First-principles data

Task: estimate the r2SCAN meta-GGA result for CsRbLi4P2 (space group Pmm2, no. 25) (remark: doubtful).
Answer: hole eff. mass (directional harmonic avg.) 0.560 m0

Task: estimate the DFT-LDA result for NaTlSe2S (space group Cm).
Answer: hole eff. mass (directional harmonic avg.) 0.226 m0

Q: What does r2SCAN-L give for Zn2Si2P2SbAs (space group C2, no. 5)?
A: The hole eff. mass (directional harmonic avg.) is 0.224 m0.

Q: What does mBJ give for O3-sodium cobalt oxide?
A: The hole eff. mass (directional harmonic avg.) is 4.029 m0.

Q: What does r2SCAN meta-GGA give for RbAuSe (space group Cmcm, no. 63) (in the CsAuSe lattice)?
A: The hole eff. mass (directional harmonic avg.) is 0.928 m0.

Q: What does HSEsol give for Ag4C2S5O (space group P1, no. 1) (remark: doubtful)?
A: The hole eff. mass (directional harmonic avg.) is 1.147 m0.

Task: estimate the HISS+SOC result for Ga3AlAsSbP2 (space group Pmm2, no. 25) (remark: doubtful).
Answer: hole eff. mass (directional harmonic avg.) 0.217 m0

Task: estimate the r2SCAN meta-GGA result for Cd2Al2Se5 (space group P-3m1, no. 164).
Answer: hole eff. mass (directional harmonic avg.) 0.727 m0

Q: What does r2SCAN meta-GGA give for BeHgZn2Te4 (space group P-4m2, no. 115)?
A: The hole eff. mass (directional harmonic avg.) is 0.225 m0.

Q: What does r2SCAN meta-GGA give for GaAlIn3BAs6 (space group Cm, no. 8) (remark: doubtful: the gap is so narrow that the bands may be inverted)?
A: The hole eff. mass (directional harmonic avg.) is 0.088 m0.

Task: estimate the MS0 result for Ba2SrS3 (space group P-3m1).
Answer: hole eff. mass (directional harmonic avg.) 0.644 m0

Q: What does MS0 give for GeSnS3Se (space group Pm, no. 6)?
A: The hole eff. mass (directional harmonic avg.) is 0.589 m0.

Q: What does DFT (PBEsol) give for Na2CdZnF6 (space group Fm-3m, no. 225) (remark: doubtful)?
A: The hole eff. mass (directional harmonic avg.) is 1.013 m0.

Task: estimate the DFT (PBEsol) result for Hf2NbIrO8 (space group Cmm2, no. 35).
Answer: hole eff. mass (directional harmonic avg.) 1.436 m0, Voigt–Reuss–Hill shear modulus 81.17 GPa, Young's modulus E in the Hill approximation 219.0 GPa, Poisson's ratio (Hill) 0.349 and longitudinal sound speed in the polycrystalline material 6.226 km s⁻¹

Task: estimate the DFT (PBEsol) result for Ag2Sc2SSe3 (space group C2, no. 5).
Answer: hole eff. mass (directional harmonic avg.) 1.134 m0 and Γ-point frequency of the computational cell's topmost phonon branch 344.3 cm⁻¹

Q: What does AM05 give for NiCr2SnO6 (space group R3)?
A: The hole eff. mass (directional harmonic avg.) is 3.433 m0 and the largest single-site spin moment (m_max) is 2.864 Bohr magnetons.